DFT results

| Crystal | Space group | Method | Mass that the first step takes up as Al [%] |
|---|---|---|---|
| Ir3Fe5 | Cmmm | r2SCAN meta-GGA | 2.5 |
| Ca2CuAl4Ge2 | I4/mmm | r2SCAN meta-GGA | 3.1 |
| Pb2Sc4O | I4/mmm | r2SCAN meta-GGA | 5.9 |
| In4MgSc3 | I4/mmm | r2SCAN meta-GGA | 8.7 |
| Sc4C2S | R-3m | r2SCAN meta-GGA | 4.0 |
| Y4Al2O | I4/mmm | r2SCAN meta-GGA | 2.2 |
| InLaO | P4/nmm | r2SCAN meta-GGA | 1.7 |
| BiLa3O6 | R-3 | r2SCAN meta-GGA | 3.7 |